DFT results

wurtzite cadmium(II) oxide by DFT (r2SCAN) → calculated band gap E_g 0.18 eV [experimental value: CdO (rock-salt, Fm-3m): band gap = 0.8 eV (298 K, indirect)]
β-zirconium diiodide by hybrid DFT (HSE06) → calculated band gap E_g 0.67 eV [experimental value: band gap = 0.1 eV (β (WTe2 type), approximate, electrical)]